Calculated properties

| compound | method | remark | rate per path of hopping in the easiest direction (25 °C) [s⁻¹] | rate per path of hopping in the easiest direction (100 °C) [s⁻¹] | rate per path of hopping in the easiest direction (250 °C) [s⁻¹] | rate per path of hopping in the easiest direction (400 °C) [s⁻¹] |
|---|---|---|---|---|---|---|
| single nitrogen atom on the (100) face of copper | transition-state theory on RPBE with r²SCAN+rVV10's prefactor | the same calculation in r2SCAN+rVV10 missed its lab check on barriers | 4.4e-12 | 3.4e-07 | 0.12 | 150 |
| a single Ru adatom on Ru(0001) with Pb in a quarter of its top layer | transition-state theory on PBEsol | not checked against measurements; the adatom is metastable, as it's lower once it enters or rearranges the surface; the added element's arrangement is assumed | 1.6e-07 | 0.0013 | 36 | 10000 |